Calculated properties

Compound  Space group  Functional  Remark  Result
LaHfCoSi  Pmm2  r²SCAN  -  net magnetization 0.3 μ_B/atom
Zn2Au2O3  P-1  r²SCAN  -  theoretical density 10.20 g cm⁻³; decomposition energy ΔE_d (compound minus competing phases) 38 meV atom⁻¹; atomization energy per atom 3.56 eV per atom; density of states at the Fermi energy 0.07 per eV per atom
AgCuPtS2  P21/m  r2SCAN+rVV10  -  theoretical density 8.42 g cm⁻³; decomposition energy ΔE_d (compound minus competing phases) 111 meV atom⁻¹; atomization energy per atom 4.13 eV per atom
RbLi5Ca3B21F6  P4/mmm  r2SCAN+rVV10  -  formation energy from the elements -1.3 eV per atom
Ag2HfSiO5  Fmmm  r²SCAN  -  calculated E_g (direct) 1.82 eV
SrFeSi2O6  P-1  r2SCAN+U  -  largest site-resolved magnetic moment 3.42 μ_B; spontaneous magnetization 0.00 T; energy of the lowest non-ferromagnetic order relative to the ferromagnetic state -9 meV per magnetic atom
(0 2 1)-oriented MnOs2O6 surface  C2/m  r²SCAN  -  surface formation energy 1.3 J m-2
Cs3MgInSn3  P212121  HSE06  -  calculated E_g (direct) 1.33 eV; calculated band gap including spin-orbit coupling 1.26 eV
Ti2CuSn  P4/mmm  r²SCAN  -  atomic volume 17 Å3/atom
C2NF3  Pnma  r²SCAN  -  ε_∞ (r2SCAN) 1.75
BiGeNbSe6  C2/c  r2SCAN+rVV10  -  formation energy from the elements -0.5 eV per atom
TaVGe2  Immm  r²SCAN  -  theoretical density 10.23 g cm⁻³; decomposition energy ΔE_d (compound minus competing phases) 105 meV atom⁻¹; atomization energy per atom 5.35 eV per atom; density of states at the Fermi energy 0.48 per eV per atom
Pd5As3  Pmm2  r2SCAN+rVV10  -  theoretical density 9.67 g cm⁻³; decomposition energy ΔE_d (compound minus competing phases) 57 meV atom⁻¹; atomization energy per atom 4.25 eV per atom; density of states at the Fermi energy 0.52 per eV per atom
Ga5RuO4  P1  r²SCAN  -  theoretical density 7.38 g cm⁻³; decomposition energy ΔE_d (compound minus competing phases) 87 meV atom⁻¹; atomization energy per atom 4.63 eV per atom; density of states at the Fermi energy 0.06 per eV per atom
CrPt5Ge6  P21/m  r²SCAN  -  shear modulus G 61 GPa; elastic modulus (E) 159 GPa
HfNb2O5  P21/c  r²SCAN  -  formation energy from the elements -3.0 eV per atom
zinc-blende AlP  -  LAK  -  net magnetization 0.0 μ_B/atom
Mg3Sb2As4  I4122  r2SCAN+rVV10  -  atomic volume 26 Å3/atom
Lu2Ta3ReRu8OsSn5  Pmm2  r²SCAN  -  net magnetization 0.0 μ_B/atom
Ni3MoO6  R-3  r2SCAN+U  -  calculated E_g (direct) 2.15 eV
MgCoNi  Imma  r²SCAN  -  formation energy from the elements -0.1 eV per atom
WCuSi  P4/nmm  r²SCAN  -  calculated band gap E_g 0.0 eV
BiCu(CO3)2  P212121  r2SCAN+rVV10  -  net magnetization 0.0 μ_B/atom
Cr2WSe5  P-3  r2SCAN+rVV10  the magnetic order is undecided  net magnetization 0.8 μ_B/atom